Q: What does PBEsol on r²SCAN geometries give for one impact of a neutral 35 eV Ar atom on initially bare Si(100), with buckled dimers (p(2×2)), after adding 13.5 F per nm² (incident along the normal, on a line that passes 0.72 Å from F 1.0 Å above the top and 1.81 Å from Si 0.2 Å below the top, slab at 0 K) (remark: not checked against measurements; one trajectory, not a mean)?
A: The reaction energy for initial slab + free projectile → relaxed slab + outgoing species at rest is 5.02 eV.

Task: estimate the RPBE result for an adsorbed Al_2 cluster on the clean (001) surface of C54-type TiSi₂ (lowest-lying isomer found, unreacted with the support) (remark: the same calculation in r2SCAN+rVV10 missed its lab check; rests on an intact structure that is metastable against reacting with the surface; the thin slab distorts; the surface is metastable, as it has a lower form).
Answer: island binding energy per atom with respect to well-separated adatoms (> 0 if bound) 0.32 eV and energy cost of splitting off one atom as an isolated adatom 0.64 eV

Q: What does r²SCAN+rVV10 give for an O atom (bonded to C and Si) of intact adsorbed Si(OEt)4 on distorted cubic TaN(100) without adsorbates (adsorption density 0.65 nm⁻²) (remark: the thin slab distorts; the surface is metastable, as it has a lower form)?
A: The bond length d(O-C) is 1.43 Å, the bond length d(O-Si) is 1.65 Å and the height h above the top non-H atom of the adsorbate-free slab is 3.4 Å.

Task: estimate the DFT-r2SCAN result for an In atom (neighbours O at 2.02, 2.11, 2.19 and 2.22 Å; H at 1.86 Å; nearest metal Zn at 2.85 Å; 1.86 Å from the defect) at an O vacancy holding one H (charge 0; as H on metal; the missing O was bonded to 1 In, 1 Ga and 1 Zn; nearest metals Ga at 2.1 Å, Zn at 2.2 Å, In at 2.2 Å, Zn at 3.3 Å and Zn at 3.5 Å) in amorphous indium gallium zinc oxide with an atomic ratio of In:Ga:Zn = 1:3:6 (remark: not checked against measurements; a learned potential made the glass; it may ionize in a larger cell; this method's Ga and In couplings were 30 to 70% too small in two measured radicals; the isotropic part lacks core polarization; this form is never the stable one in HSE06).
Answer: ¹¹⁵In Fermi contact hyperfine coupling 182 MHz, A_min(¹¹⁵In) (hyperfine principal value of smallest magnitude) 174 MHz, second-strongest principal hyperfine coupling to the indium-115 nucleus 175 MHz and ¹¹⁵In hyperfine interaction along the principal axis of strongest coupling 199 MHz

Q: What does DFT-r2SCAN give for a Zn atom (neighbours O at 1.95, 2.07 and 2.17 Å; H at 1.65 Å; nearest metal Zn at 2.80 Å; 1.65 Å from the defect) at an O vacancy with one H 2.7 Å away (charge 0; as H on metal; the missing O was bonded to 1 In and 3 Zn; the metals nearest to the vacant site are Zn at 1.9 Å, Zn at 2.0 Å, In at 2.2 Å, Zn at 2.2 Å and Zn at 3.1 Å) in amorphous In-Ga-Zn oxide (In:Ga:Zn = 5:1:6) (remark: not checked against measurements; a learned potential made the glass; it may ionize in a larger cell; the isotropic part lacks core polarization; this form is never the stable one in HSE06)?
A: The isotropic value of the ⁶⁷Zn hyperfine A tensor is 104 MHz, the principal value of A(⁶⁷Zn) with the smallest magnitude is 97.0 MHz, the intermediate-magnitude principal component of the zinc-67 hyperfine interaction is 98.0 MHz and the ⁶⁷Zn hyperfine principal value (largest in magnitude) is 118 MHz.

Q: What does DD-PBE0 on HSE06 geometries give for a complex of a magnesium atom occupying a gallium lattice site and an iron atom occupying a gallium lattice site (MgGa–FeGa) in monoclinic Ga₂O₃ (charge -1, spin 5/2, on the Ga site with 6 O at a mean 2.00 Å and the Ga site with 6 O at a mean 2.00 Å, about C1 symmetry, nucleus: Ga with 4 O at 1.81 to 1.87 Å, 3.26 Å from the atom with the most spin)?
A: The ⁶⁹Ga nuclear quadrupole coupling eQV_zz/h is -17.7 MHz and the local spin population from Voronoi analysis is 0.009 electrons.

Q: What does PBEsol at r²SCAN's lattice give for a complex of an oxygen atom occupying a nitrogen lattice site and an oxygen atom occupying a nitrogen lattice site (ON–ON) in w-AlN (defect charge 0, C1 point symmetry)?
A: The mean bond length d_O–Al over 3 bonds of the defect O that forms the shortest single O–Al contact is 1.819 Å and the avg. O–Al separation (3 Al neighbours, O of the defect more distant from its closest Al) is 1.863 Å.

Task: estimate the rev-vdW-DF2 result for Co(CH3N(CH2)CH2CH2N(CH3)CH3) adsorbed on Al/Co-terminated CoAl(110) precovered with 4.4 AlCl per nm² (in-plane cell area 0.91 nm²).
Answer: Bader net charge Q_ads 0.32 e, adsorption-induced work function change -1.72 eV and wavenumber of the stiffest harmonic adsorbate mode 3069 cm⁻¹

Q: What does G0W0@ωB97X-D3(BJ)//ωB97X-D3(BJ) give for gaseous WSF (name: fluorosulfidotungsten) (remark: not checked against measurements)?
A: The IE of occupied level 1, numbered from the top with degenerate levels merged is 9.3 eV, the IE of occupied level 2, numbered from the top with degenerate levels merged is 9.4 eV, the IE of occupied level 3, numbered from the top with degenerate levels merged is 9.7 eV, the IE of occupied level 4, numbered from the top with degenerate levels merged is 10.6 eV, the IE of occupied level 5, numbered from the top with degenerate levels merged is 10.8 eV and the IE of occupied level 6, numbered from the top with degenerate levels merged is 11.3 eV.

Q: What does r²SCAN+rVV10 give for an isolated slab with 6 metal-atom layers built from bulk P21/c ZrO₂ in the (1̄11) orientation (no surface passivation, Zn incorporated mid-film on Zr sites, 1 per 44 Å² cell along with 1 oxygen vacancy) (remark: not checked against measurements)?
A: The E_sol relative to wurtzite ZnO (taken up) and monoclinic ZrO₂ (given off) is 2.262 eV per Zn and the absolute value of the change in the vacuum potential jump on dopant incorporation is 0.40 eV.

Task: estimate the transition-state theory on PBEsol with r²SCAN+rVV10's prefactor result for an isolated Ru adatom at a close-packed step edge of Pt(100) (remark: the same calculation in r2SCAN+rVV10 missed its lab check on barriers).
Answer: single-path rate of terrace migration by hopping at 25 °C 2.6e-10 s⁻¹, single-path rate of terrace migration by hopping at 100 °C 7.1e-06 s⁻¹, single-path rate of terrace migration by hopping at 250 °C 0.82 s⁻¹ and single-path rate of terrace migration by hopping at 400 °C 520 s⁻¹

Q: What does CCSD(T)//ωB97X-D3(BJ) give for the gas-phase dissociative ionization e⁻ + InCl3(NCMe) → InCl3⁺ + MeCN + 2 e⁻ (NCMe: acetonitrile) (remark: not checked against measurements)?
A: The thermochemical reaction threshold ΔE(0 K) is 12.06 eV.

Task: estimate the rev-vdW-DF2//r²SCAN+rVV10 result for the reaction BH2* → BH* + H* (decomposition of an adsorbed fragment; the group's H moves to a surface C atom that is bonded to its site) at the two atoms of one dimer (C-BH2 and bare C) on otherwise H-covered diamond(001)-2×1 (1.01 nm² cell) (remark: r2SCAN+rVV10 missed its lab check on barriers; the surface rearranged as it relaxed).
Answer: activation energy Ea 1.13 eV

Q: What does DFT-r2SCAN give for a ruthenium atom occupying an indium lattice site (RuIn) in bixbyite In₂O₃ in Ia3̄ (at the In site with 6 O neighbors (average distance 2.18 Å), spin moment 2 μB in the +1 charge state and 1 μB in the 0 charge state) (remark: one charge would lose its carrier to a band; the host also self-traps holes; such values missed their lab check)?
A: The emission bandwidth at 0 K for hole capture by a center of charge 0 is 0.42 eV.

Q: What does DFT-HSE06 give for an interfacial O-vacancy–NH complex at the orthorhombic Hf₀.₅Zr₀.₅O₂(100)/amorphous SiO₂ interface (within orthorhombic-phase Hf₀.₅Zr₀.₅O₂ at a distance of 0.3 Å from interface 1) (remark: one site in one model)?
A: The net spin magnetic moment in charge state -1 is 1 μ_B and the Hirshfeld spin population of the most spin-polarized atom, Zr, charge state -1 is 0.67 μ_B.

Q: What does r²SCAN molecular dynamics give for one impact of a neutral 25 eV Ar atom on Mo(110) covered by a half-monolayer O adlayer in threefold hollows, (2×1) periodicity (impinging along the normal, 0.1 Å off the middle of the widest gap between top atoms, lateral distances 1.57 Å to Mo sitting 0.1 Å below the top and 1.60 Å to Mo sitting 0.1 Å below the top, 0 K slab, depths referenced to the host's top atom (positive below, negative above)) (remark: one trajectory, not a mean)?
A: The net potential-energy increase ΔEp after 35.7 fs is 16.14 eV, the net potential-energy increase ΔEp after 68 fs is 14.61 eV, the net potential-energy increase ΔEp after 119 fs is 17.31 eV, the net potential-energy increase ΔEp after 137 fs is 16.77 eV, the net potential-energy increase ΔEp after 155 fs is 14.79 eV and the net potential-energy increase ΔEp after 191 fs is 9.06 eV.

Q: What does DFT-PBEsol give for the band of the symmetric Si-O stretch of OH bonded to Si (mixed with the Si-O stretch of OH bonded to Si; one mode per cell) on amorphous SiO2 with 4.1 OH per nm² (1.5 nm² cell) (remark: not checked against measurements; one small patch, and a learned potential made the glass)?
A: The infrared intensity per cell for polarization perpendicular to the surface is 12 km/mol.

Task: estimate the r²SCAN ΔSCF on r²SCAN+rVV10 geometries result for a C atom (bonded to 2 H, C and S) of intact adsorbed EtSH on pristine GaN (101̄0) facet (adsorption density 1.01 nm⁻²) (remark: its lab check passed, but had no case like this; at best metastable, as a reacted form is lower).
Answer: BE(C 1s) relative to E_vac of the surface prior to adsorption (single-line experimental calibration) 291.10 eV

Task: estimate the r²SCAN+rVV10 result for monolayer ZrS2 on a polar monolayer of α-In2Se3-type In2Te3 (2×2 on √3×√3 cells, rotated by 30°, the polar layer strained to fit, the polar layer's dipole towards ZrS2, which lies on its fourfold side) (remark: not checked against measurements; rough, as the gap is nearly or fully closed).
Answer: valence band offset (ZrS₂ VBM minus polar-layer VBM) -1.528 eV, ZrS₂ VBM with respect to the vacuum level below the polar layer -7.173 eV, conduction band offset ΔEc (ZrS₂ minus polar layer) -0.907 eV and conduction band minimum of ZrS₂ relative to the vacuum level below the polar layer -5.661 eV

Q: What does RPBE give for ZrB₂ in P6/mmm (AlB₂ structure, under uniaxial tensile stress along [0001])?
A: The tensile Cauchy stress σ at a strain of 30% is 51.3 GPa, the tensile Cauchy stress σ at a strain of 32.5% is 51.2 GPa, the tensile Cauchy stress σ at a strain of 35% is 50.7 GPa and the tensile Cauchy stress σ at a strain of 37.5% is 49.8 GPa.

Task: estimate the DD-RSH-CAM result for an antimony atom occupying a sulfur lattice site (SbS) in ordered GeSe₀.₂₅S₀.₇₅ in P1̄ (atomically ordered alloy, substitution at the 2i Wyckoff site, 3 neighbouring Ge atoms, average site–Ge distance 2.44 Å) (remark: may be too deep; a charge may not be stable; this method missed its lab check on levels).
Answer: zero-phonon line for electron capture in charge state 0 1.12 eV, relaxation energy E_rel (electron capture, initial charge 0) 0.23 eV, avg. phonon energy (e⁻ capture at q = 0) 18 meV, lower bound on the Huang–Rhys factor S for electron capture in charge state 0 12.5, classical activation energy for non-radiative electron capture by a centre of charge 0 0.87 eV and emission peak energy for radiative electron capture in charge state 0 0.89 eV

Q: What does DD-r²SCAN give for a vanadium atom occupying a zirconium lattice site in monoclinic ZrO₂ in P2₁/c (most stable geometry for each charge state) (remark: not checked against measurements)?
A: The ε(+/0) − Ev is 2.00 eV, the pressure coefficient of the (+1/0) transition level relative to the valence band maximum is -15 meV/GPa and the d(EC − ET)/dp, +1/0 level is 17 meV/GPa.

Task: estimate the HSE06 on r²SCAN geometries result for an O atom (bonded to 3 In and 1 Ga; 2.88 Å from the defect) at interstitial H (charge +1; as a hydroxyl; nearest metals Ga at 2.4 Å, Zn at 2.5 Å, In at 2.6 Å, In at 3.1 Å and Zn at 3.1 Å) in amorphous InGaZnO₄ cooled from the melt at 3 K/ps (remark: such values missed their lab check; a learned potential made the glass).
Answer: C_Q (e²qQ/h) of ¹⁷O 2.52 MHz

Q: What does RPBE//rev-vdW-DF2 give for Al(C2H5)3 adsorbed on Al-terminated γ-TiAl(110) precovered with 2.9 CH3CH(CH3)O per nm² (in-plane cell area 1.37 nm²) (remark: the same calculation in rev-vdW-DF2 missed its lab check on clean surfaces; it may split as it lands)?
A: The adsorption energy E_ads (negative = bound) is 1.11 eV.